Hf(NMe2)4 adsorbed on aminated monoclinic HfO2(001), with 3.8 bridging NH2 and 3.8 bridging OH per nm², coverage 0.95 per nm², reacted: HfC8H25N4 (with H from the surface, on N and O)
functional: RPBE-D3//r²SCAN+rVV10
remark: not checked against measurements; the surface is metastable, as it has a lower form; other products may be lower
reactive adsorption energy E_ads vs. gas-phase adsorbate (more negative = stronger binding): -1.86 eV

anatase titania (space group I4_1/amd, no. 141), manganese incorporated on the titanium sublattice, lowest-energy structure taken separately for each charge
functional: HSE06
remark: an unsure charge correction; the supercell may bias an open shell's anisotropy; not checked against measurements
ΔE_f (q = -2, E_F = E_VBM) at a hydrostatic volume change ΔV/V_0 = +1.5%: -151 meV
strain-induced shift in formation energy under +2% in-plane biaxial strain on (001), q = -2, E_F = E_VBM: -362 meV
formation energy relative to the unstrained crystal at +1% strain under [100] uniaxial stress, charge -2, Fermi energy at the valence band edge: -66 meV

C6H6 adsorbate on (021)-oriented C49 TiSi2 terminated by its Si plane (lattice constants a < c < b)
functional: detailed balance with unit sticking on r²SCAN+rVV10//rev-vdW-DF2
remark: the same calculation in rev-vdW-DF2 missed its lab check on binding energies
log10(k_d/s⁻¹) for desorption at 200 °C: 10.4
log10(k_d/s⁻¹) for desorption at 300 °C: 11.1
log10(k_d/s⁻¹) for desorption at 400 °C: 11.6

the third transition state in the aqueous cleavage of the Si-N bond of Si(NH2)2F-NH2 (a cluster model of silicon nitride) by F⁻, 3 further explicit waters, etchant at 1 mol/L, associative path; at this point: Si-F forms
functional: B3LYP-D4/C-PCM
Si–N distance to the leaving group: 1.993 Å
magnitude of the unstable-mode frequency: 165 cm-1
r(Si–F, forming): 2.290 Å
attack angle relative to the bond to the leaving group: 78 degrees

amorphous InGaZnO4 (cooled at 270 K/ps), Zn atom (bonded to 4 O; 2.74 Å from the defect) at an O vacancy (charge +2; the missing O was bonded to 1 In, 1 Ga and 2 Zn; nearest metals Ga at 2.2 Å, In at 2.4 Å, Zn at 2.7 Å, Zn at 2.9 Å and Ga at 3.3 Å)
functional: r2SCAN
remark: not checked against measurements; a learned potential made the glass; without the cell's charged background, about 0.2 eV higher per unit of positive charge; with the core hole its sign may differ
initial-state ΔBE(Zn 1s) vs. the Zn mean in the defect-free film: 0.57 eV
Zn 1s binding energy shift in the initial-state approximation, relative to the same atom without the defect: 0.20 eV

hydrogenated amorphous silicon carbonitride (a-SiCN:H, 21 at.% H, Si46N32C26H28 cell), one Kr atom, bottleneck in one cell, ring of 8 Si + 4 C + 4 N, center 1.57 Å from the closest atom of the pristine glass, closest contact d(Kr–H) = 2.20 Å
functional: r²SCAN+rVV10
remark: the glass is a bond-switching model
distance covered in the barrier-crossing hop: 5.7 Å
maximum net displacement of a glass atom in the jump over the barrier: 1.0 Å
single-jump E_a from the less stable side (coarser settings): 0.19 eV
energy barrier for that single jump from its lower-energy side at coarser settings: 3.03 eV

V_O with 2 added F near the a-HfO2/a-In2O3 interface, within non-crystalline In2O3, 6.5 Å from interface no. 1
functional: HSE06
remark: one site in one model; this method missed its lab check
a_iso (17O, atom with the most spin, q = +1): -37.3 MHz

clean (0001) surface of ruthenium, reaction MoO2Cl2 → MoOCl2* + O* at a full inhibitor layer of ethanol (bound by EtOH → C2H5O* + ½ H2; 5.7 per nm²), less one molecule per cell,, slab cell with a surface area of 1.57 nm²
functional: rev-vdW-DF2//r²SCAN+rVV10
remark: not checked against measurements; its electronic state is in doubt; the inhibitors move aside, over an unknown barrier
reaction energy from the separated reactants to the adsorbed products: -2.35 eV

gaseous TaF5(thf)⁻, doublet, anion of: pentafluoro(tetrahydrofuran)tantalum
functional: ωB97X-D3(BJ)
ZPE correction: 3.521 eV

interstitial N atom in a stack of amorphous Al2O3 between two Mo(110) electrodes, with 6.2 excess O atoms per nm², interface #1, 1.3 Å from the electrode's outermost atomic layer, 8.9×10¹³/cm²
functional: LAK
remark: one site in one model; the defect moves or rebonds away from this site; only its sign was checked against measurements
electron barrier shift (positive for an increase in effective work function): 0.38 eV

2×1-reconstructed Si(100) with both atoms of each dimer terminated by one H apiece, tetrakis(dimethylamido)molybdenum adsorbed, supercell area 1.18 nm², p_gas = 10 Pa
functional: transition-state theory on rev-vdW-DF2//r²SCAN+rVV10
remark: not checked against measurements; an electron probably moves on adsorption
log10 of the equilibrium fractional coverage by the intact molecule at 250 °C, ignoring reactions: -8.4

cobalt monosilicide (space group P2_13, no. 198), nitrogen atoms inserted at random interstitial positions, 12.0 for every 100 atomic sites of the perfect crystal
functional: PBEsol
remark: not fully relaxed
root-mean-square displacement of atoms from their ideal lattice positions: 0.27 Å
largest principal strain against the perfect crystal at equal volume (in any cell, uncertain by up to 2 points): 1.8 %
average interstitial–Si coordination number: 2.1
average interstitial–Co coordination number: 2.4

one added water molecule (whole or as two hydroxyls) in amorphous In-Zn oxide (In:Zn = 2:1), at a site beside a void where it rests at charge 0 as two hydroxyls, with O bonded to Zn at 1.99 Å, In at 2.29 Å, In at 2.33 Å, and O bonded to Zn at 1.94 Å, Zn at 2.06 Å, In at 2.37 Å, Fermi level at the conduction band minimum, against water vapour
functional: HSE06 (relaxed in HSE06)
remark: a learned potential made the glass; not checked against measurements, and a related check on crystals missed; without dispersion; one site in one model; includes a lasting rearrangement of the glass
charged-state formation energy (q = 0): -1.00 eV

bare Si0.5Ge0.5(100), with buckled dimers (p(2×2)), O atom (bonded to C, and to Si of the surface) of intact adsorbed acetic acid, coverage 0.82 per nm²
functional: r²SCAN ΔSCF on r²SCAN+rVV10 geometries
remark: not checked against measurements; one random arrangement of the alloy
O 1s BE shift, initial-state part (reference: O bonded to C in gas-phase AcOH): 3.17 eV

rutile cell of 8 TiO2 formula units in which zirconium replaces 3 of the titanium atoms, one SQS supercell relaxed to zero stress, Cm symmetry, parent rutile axes, a ≤ b
functional: r²SCAN+rVV10
remark: this method missed its lab check; the cell is polar, so this may be a frozen ferroelectric's response; undoped rutile TiO2 comes out much too soft
frequency of the a-polarised soft phonon: 155 cm-1
soft TO mode frequency for E ∥ b: 155 cm-1
c-axis soft-mode frequency: 82 cm-1
Δε_soft/ε_ion along a: 0.47
soft-mode fraction of the ionic dielectric tensor component ε_ion,bb: 0.48
soft-mode fraction of the ionic dielectric tensor component ε_ion,cc: 0.14

gas-phase reaction GeH4 + HF → GeH3F + H2
functional: r²SCAN-D4//PBE0-D3(BJ)
remark: not checked against measurements; a structure keeps a stray imaginary mode; the barrier from the reactants' complex may be much higher
ΔH‡ (298 K), one step, relative to separated reactants: 144.5 kJ mol⁻¹

amorphous multicomponent oxide with In, Ga and Zn cations in a mole ratio of 3:1:1, In atom (bonded to 6 O; 3.12 Å from the defect) at interstitial H (charge +1; as a hydroxyl; nearest metals In at 2.5 Å, Zn at 2.6 Å, In at 2.8 Å, In at 2.8 Å and Zn at 2.8 Å)
functional: r2SCAN
remark: such values missed their lab check, which had only other elements; a learned potential made the glass; includes a lasting rearrangement of the glass
quadrupole coupling constant C_Q of ¹¹⁵In: -116 MHz
quadrupolar asymmetry parameter η_Q: 0.35

CH2CH adsorbed on the Ir(111) surface precovered with 7.8 × 10^14 CH/cm², lateral cell area: 1.03 nm²
functional: optB88-vdW//rev-vdW-DF2
remark: the same calculation in rev-vdW-DF2 missed its lab check on clean surfaces; an adsorbed state may be short-lived
weakening of adsorption relative to the clean surface (positive if weaker): 0.43 eV

Fe in place of Ti paired with a vacancy of O at the head-to-tail 90° domain wall on (101) in tetragonal PbTiO3, charge +1, defect at (0.5, 0.5, 0.5) and (0.5, 0, 0.5) of the non-polar parent's cell, one defect per 89 Å² of wall
functional: r²SCAN+rVV10
remark: not checked against measurements; the periodic cell distorts the wall's potential step; uncorrected for its images' field, which can attract the wall; a lower bound
overall energy barrier for the domain wall to pass the defect, easier direction: 0.306 eV
overall migration barrier of the domain wall past the defect in the harder direction: 0.364 eV

tungsten film strained to the in-plane lattice constant of bare cubic TaN(100)
functional: rev-vdW-DF2
remark: the same calculation in r2SCAN+rVV10 missed its lab check on wetting; depends on the slab's thickness, as the crystal is unstable; includes a change of the substrate itself; a soft, vacancy-free slab, unlike the real crystal; the slab's layers can slide, which moves energies by 0.2 eV
energy cost per atom of growing monolayer 2 from strain-free bulk metal: -0.43 eV

clean TiN(100), surface Ti atom (bonded to 5 N, and to F of the adsorbate; 0.2 Å above the adsorbate-free surface's top heavy atom; one of 3 alike) beside reacted ClF3 (split into Cl (on Ti) and 3 × F (on Ti)), coverage = 0.86/nm2
functional: RPBE ΔSCF on r²SCAN+rVV10 geometries
remark: its lab check passed, but had no case like this; its calibration, in a metal, may not carry over; other products may be lower
Ti 2p3/2 XPS peak position on a Fermi-referenced binding-energy scale calibrated with one measured line: 455.65 eV

zinc-blende gallium(III) arsenide (space group F-43m, no. 216), carbon-hydrogen pair (C_{As}–H_{i}), charge 0, atom: Ga with 1 C at 2.04 Å and 3 As at 2.47 to 2.52 Å, 2.0 Å from the defect
functional: HSE06 ΔSCF on r²SCAN geometries
remark: such values missed their lab check, which had only other elements; one k-point can split like atoms by about 0.3 eV
Ga 2p core-electron binding energy shift (ΔCEBE) relative to the pristine lattice: -0.14 eV

SiO2 glass with six Si atoms per OH group (represented by Si36O75H6), one H2O molecule, closest guest–host pair H···O at 1.62 Å, in one cell's bottleneck, bounded by a ring of 7 Si plus 7 O and centred 2.25 Å from the nearest atom of the glass without the guest
functional: transition-state theory on r²SCAN+rVV10
remark: not checked against measurements; the glass is a bond-switching model; may hold only below about 10^1 Pa; a lower path may be missing; uncertain by an order of magnitude or more; a real film may be far more permeable
log10 of that cell's dilute-gas permeability in mol/(m s Pa) at 25 °C: -23.2

the reaction CHC* → CH* + C* on Si-terminated tetragonal WSi2(112)
functional: harmonic transition-state theory on RPBE//rev-vdW-DF2
remark: a much lower path may exist
log10(k_1/s⁻¹), forward step, T = 200 °C: -8.5
log10(k_1/s⁻¹), forward step, T = 300 °C: -4.6
log10(k_1/s⁻¹), forward step, T = 400 °C: -1.9

gas-phase reaction TiCp2Cl2 + H2 → TiCp2HCl + HCl
functional: transition-state theory on r²SCAN-D4//PBE0-D3(BJ)
remark: not checked against measurements
log10(k′/s⁻¹), with k′ the pseudo-first-order rate constant at 100 Pa co-reactant and 200 °C: -10.0
log10(k′/s⁻¹), with k′ the pseudo-first-order rate constant at 100 Pa co-reactant and 300 °C: -7.6
log10(k′/s⁻¹), with k′ the pseudo-first-order rate constant at 100 Pa co-reactant and 400 °C: -5.9

tetragonal P42/nmc phase of Hf0.5Zr0.5O2 with Gd (3.12% of cation sites) and Ga (3.12% of cation sites), charge-balanced by vacancies on 1.56% of the O sublattice, σ = 0, single SQS configuration, Hf15Zr15GdGaO63
functional: r²SCAN+rVV10
Gd effective coordination number: 7.8
mean bond length at Gd sites: 2.348 Å
Hf effective coordination number: 6.5
mean bond length at Hf sites: 2.132 Å
Zr effective coordination number: 6.5
mean bond length at Zr sites: 2.142 Å

rhodium aluminide (space group Pm-3m, no. 221), freestanding (110) thin film (t = 0.42 nm), 2 atomic layers thick, [1-10] transport direction, T = 300 K
functional: PBEsol + non-self-consistent spin-orbit coupling on rescaled r²SCAN geometries
remark: not checked against measurements
ballistic Landauer conductance per width: 5.21 G₀/nm
ballistic conductance per unit area: 0.960 ×10¹⁵ S/m²
(G_bal/A)/(G_bal/A)_bulk: 2.28
relative conductivity σ/σ_bulk (constant-τ approximation, same τ for both): 1.72

the gas-phase dissociative ionization e⁻ + HfCl2 → HfCl⁺ + Cl + 2 e⁻
functional: PBE0-D3(BJ)//ωB97X-D3(BJ)
remark: not checked against measurements
0 K thermochemical limit for the reaction: 12.17 eV

monoclinic P21/c ZrO2 with 12.5% of the cation sites substituted by Mo and 6.25% left vacant for charge compensation, σ = 0, single SQS configuration, Zr26Mo4O64
functional: r2SCAN
remark: not checked against measurements
ΔE vs. Pca2_1: -46.4 meV per formula unit

Bi (single atom) / free-standing pristine 1L 1H-WS2, at the first-order saddle point of the penetration path
functional: r²SCAN+rVV10
energy required to deform the sheet: 9.89 eV

amorphous ternary oxide containing indium and gallium in a mole ratio of 3 to 1, In atom (bonded to 6 O; 3.25 Å from the defect) at an O vacancy holding two H (charge +2; as one H on metal and a hydroxyl; the missing O was bonded to 3 In; nearest metals In at 1.8 Å, In at 2.2 Å, In at 2.3 Å, In at 3.7 Å and In at 3.7 Å)
functional: r2SCAN
remark: such values missed their lab check, which had only other elements; a learned potential made the glass
quadrupole coupling constant C_Q of ¹¹⁵In: 143 MHz
quadrupolar asymmetry parameter η_Q: 0.87

the gas-phase dissociative ionization e⁻ + BHCl → BCl⁺ + H + 2 e⁻
functional: r²SCAN-D4//ωB97X-D3(BJ)
remark: not checked against measurements
0 K thermochemical limit for the reaction: 12.56 eV